Simulation summary

CuPtY2 in Amm2 / r2SCAN / electron-phonon coupling constant λ: 0.291 / electrons' mean free path at 300 K: 8.266 nm
AlGaS6Zn3 in R3m / rVV10 / lowest optical phonon at the zone centre (negative if imaginary): 36.85 cm⁻¹